N2IBrCl2 (P-1) | PBEsol+D3(BJ) (remark: doubtful: it includes the strain energy of another functional's geometry) | E_mix (ref. NBrCl and NICl, both P-1): 0.799 meV per atom